tetragonal Mg4Y5Ag (P4/mmm) by GGA-PBEsol -> density of states within about 0.4 eV of the Fermi energy 1.023 states/eV per atom
orthorhombic SrAg2InGa (Imm2) by r2SCAN+SOC -> density of states within about 0.4 eV of the Fermi energy 0.418 states/eV per atom
monoclinic Sn4S4Se3Te (Cm), In dopant on a Sn site (In_Sn) (site 3 of 3), 1 out of 8 by MS0 (remark: doubtful: it includes the strain energy of another functional's geometry) -> substitution energy E_sub 0.3 eV
(10-10)-oriented hexagonal Hf3Co2Au3 surface (P-62m), 6.0 Å thick by N12 -> density of states within about 0.2 eV of the Fermi energy 0.692 states/eV per atom
orthorhombic Sc2HfNiCu2Al3 (Amm2) by r2SCAN meta-GGA -> a 3.506 Å, lattice parameter b 11.98 Å, c 6.890 Å, ρ 6.141 g/cm3, mean nearest-neighbour (NN) spacing 2.581 Å, closest atom–atom distance 2.439 Å
orthorhombic Ca2CoNiN2 (Pmmm), Os dopant on a Co site (Os_Co), 1 out of 4 by HSE06 hybrid DFT (remark: doubtful: the cell isn't fully relaxed) -> substitution energy E_sub -4.0 eV
(10-10)-oriented hexagonal Ga2AlSb3 surface (P6_3mc), 11.2 Å thick by r2SCAN meta-GGA -> VBM depth below vacuum 4.8 eV
rhombohedral Y2SnC (R-3m), neutral C vacancy (V_C), 28-atom supercell by GGA-PBEsol -> density of states within about 0.4 eV of the Fermi energy 0.427 states/eV per atom
(0 1 0)-oriented orthorhombic Zr2TiIr2In3 surface (Amm2), 12.9 Å thick by MACE-MPA-0 (machine-learned potential) -> surface energy σ 1.6 J/m²
Fr3TeSe (P3) by HSE06 hybrid DFT -> theoretical largest eigenvalue gap in the neighborhood of the Fermi level 1.815 eV, theoretical energy separation between the highest filled and lowest empty states 1.815 eV
tetragonal PtNi8 (I4/mmm) by HSE06 hybrid DFT (remark: doubtful: it includes the strain energy of another functional's geometry) -> ΔE_f -0.1 eV atom⁻¹
(10-10)-oriented hexagonal Nb2Co3Al surface (P6_3/mmc), 12.6 Å thick by GGA-PBEsol -> density of states within about 0.2 eV of the Fermi energy 1.252 states/eV per atom
1T-TiS2 (P-3m1), Ni dopant on a Ti site (Ni_Ti), 1 out of 9 by PET-OMat-S (machine-learned potential) (remark: doubtful: it includes the strain energy of another functional's geometry) -> substitution energy E_sub 3.8 eV
monoclinic Ca2AlTaO6 (P2_1/c), N dopant on an O site (N_O) (site 1 of 3), 1 out of 24 by HSE06 hybrid DFT -> a 5.371 Å, lattice parameter b 5.433 Å, c 9.312 Å, mean distance between the dopant and its 2 nearest neighbours 1.988 Å, relative variation of the volume per atom 0.640 %
TiNb2Si2 (P4/mbm) by PET-MAD-S 1.6 (machine-learned potential) -> shear modulus (VRH average) 111.6 GPa, Hill Young's modulus E_H 271.5 GPa, elastic constant C11 305.9 GPa, elastic constant C12 86.45 GPa, elastic constant C13 90.20 GPa, elastic constant C33 288.5 GPa
NiAs-type AlP (P63/mmc) by HSE06 hybrid DFT -> density of states within about 0.4 eV of the Fermi energy 0.123 states/eV per atom